1. reaction NiCp(NO)* → Ni(NO)* + (Cp)* on Ni-terminated δ-Ni2Si(100) (axes b < a < c) precovered with 13.4 Si per nm², slab cell with a surface area of 1.05 nm²: harmonic transition-state theory on rev-vdW-DF2 (remark: this method missed its lab check on clean surfaces' barriers; the barrier may be too high, as the path starts above the reactants' lowest state; the surface itself rearranges; DFT didn't follow the whole path; may be too fast, as any rise to the separated fragments isn't counted) log10 of the reactive sticking coefficient at 300 °C 0.0
2. reaction MoHCp(CO)3* → MoH(CO)3* + (Cp)* on Mo(110) precovered with 1.7 (Cp) per nm², slab cell with a surface area of 1.75 nm²: harmonic transition-state theory on r2SCAN+rVV10//rev-vdW-DF2 (remark: the same calculation in rev-vdW-DF2 missed its lab check on clean surfaces' barriers; only an estimate, as no saddle converged; may be too fast, as any rise to the separated fragments isn't counted) log10(reaction probability per collision from the gas) at 300 °C, site blocking by the layer ignored 0.0
3. the reaction Al(CH3)2Cl* → Al(CH3)Cl* + CH3* on Al/Sc-terminated Al3Sc(111) precovered with 3.0 (Cp) per nm², 2.03 nm² cell: harmonic transition-state theory on RPBE//rev-vdW-DF2 (remark: the surface itself rearranges; may include a further rebuilding of the surface; any barrier to entering the layer is left out; may be too fast, as any rise to the separated fragments isn't counted) log10(reaction probability per collision from the gas) at 300 °C, site blocking by the layer ignored -20.1
4. reaction Al(C2H5)2(Cp)* → Al(C2H5)(Cp)* + C2H5* on Al-terminated NiAl(100): harmonic transition-state theory on r2SCAN+rVV10//rev-vdW-DF2 (remark: the same calculation in rev-vdW-DF2 missed its lab check on barriers) log10 of the reactive sticking coefficient at 300 °C 0.0
5. transfer of one hydrogen atom from N2H4* to the surface, leaving NH2NH*, on Ru(10-15) initially covered with 1.8 Cp rings/nm², slab cell with a surface area of 1.69 nm²: harmonic transition-state theory on optB88-vdW//rev-vdW-DF2 (remark: the same calculation in rev-vdW-DF2 missed its lab check on clean surfaces' barriers; any barrier to entering the layer is left out) log10(reaction probability per collision from the gas) at 300 °C, site blocking by the layer ignored 0.0
6. the reaction Ir(MeCp)(chd)* → Ir(chd)* + (MeCp)* on Ir(111) precovered with 7.4 O per nm², 1.61 nm² cell, chd: 1,3-cyclohexadiene: harmonic transition-state theory on rev-vdW-DF2 (remark: this method missed its lab check on clean surfaces' barriers; the path may rise further; any barrier to entering the layer is left out; only an estimate, as no saddle converged; may be too fast, as any rise to the separated fragments isn't counted) log10(reaction probability per collision from the gas) at 300 °C, site blocking by the layer ignored -4.2
7. splitting of Co(CH2CHCH2)(CO)3* into Co(CO)3* and CH2CHCH2* on the silicon-terminated (111) face of CoSi2 already carrying 8.1 adsorbed hydrogen atoms per square nanometer, slab cell with a surface area of 1.49 nm²: harmonic transition-state theory on r2SCAN+rVV10//rev-vdW-DF2 (remark: the same calculation in rev-vdW-DF2 missed its lab check on clean surfaces' barriers; the layer has a lower arrangement that the search missed; a lower path may have been missed; any barrier to entering the layer is left out; may be too fast, as any rise to the separated fragments isn't counted) log10(reaction probability per collision from the gas) at 300 °C, site blocking by the layer ignored -0.3
8. surface reaction SiH3Cl* → SiH3* + Cl* on CsCl-type RuSi (110), Ru/Si-terminated, carrying 12.3 F per nm² beforehand, slab cell with a surface area of 0.97 nm²: harmonic transition-state theory on rev-vdW-DF2 (remark: this method missed its lab check on clean surfaces' barriers; the layer has a lower arrangement that the search missed; the barrier may be far too high, as the path may not begin at the reactant's lowest pose; the surface itself rearranges; counts from the reactant's rearranged layer; the top may be too high, as its layer is in a higher form than the reactant's; may include a further rebuilding of the surface; only an estimate, as no saddle converged) log10(reaction probability per collision from the gas) at 300 °C, site blocking by the layer ignored -12.5
9. dissociation step *RhCl(PF3)2 → *RhCl(PF3) + *PF3 on Zn/Rh(111) with 15.9 Zn atoms per nm² already on the surface, slab cell with a surface area of 1.57 nm²: harmonic transition-state theory on r2SCAN+rVV10//rev-vdW-DF2 (remark: the same calculation in rev-vdW-DF2 missed its lab check on clean surfaces' barriers; no saddle was found on the path; the slab's lower magnetic state isn't used; may be too fast, as any rise to the separated fragments isn't counted) log10 of the reactive sticking coefficient at 300 °C 0.0
10. the reaction H2* → 2 H* on Al-terminated γ-TiAl(110) precovered with 11.0 Cl per nm², 1.37 nm² cell: harmonic transition-state theory on r2SCAN+rVV10//rev-vdW-DF2 (remark: the same calculation in rev-vdW-DF2 missed its lab check on clean surfaces' barriers; the layer has a lower arrangement that the search missed; the barrier may be too high, as the path starts above the reactants' lowest state; the surface itself rearranges; counts from the reactant's rearranged layer; the top may be too high, as its layer is in a higher form than the reactant's; may include a further rebuilding of the surface; the layer is metastable; the saddle is mainly another motion than the bond's breaking; the slab's lower magnetic state isn't used) log10(reaction probability per collision from the gas) at 300 °C, site blocking by the layer ignored -15.5